First-principles data

| Crystal | Symmetry | Case | Theory | Remark | Result |
|---|---|---|---|---|---|
| Sb2Te3Se2 | Cm | - | B1WC | doubtful | computed band gap 0.67 eV |
| bcc iron(110) surface | Im-3m | 9.9 Å slab | DFT (LDA) | - | DOS within ~0.2 eV of EF 1.152 states/eV per atom; spin polarization near the Fermi level 19.89 %; highest spin magnetic moment among all atomic sites 2.216 Bohr magnetons; MCA energy (positive for easy-axis anisotropy) 0.060 meV atom⁻¹; E_MCA/A of the film (> 0 for easy axis) 0.891 mJ/m²; orbital moment m_orb of the most strongly magnetic element 0.044 Bohr magnetons |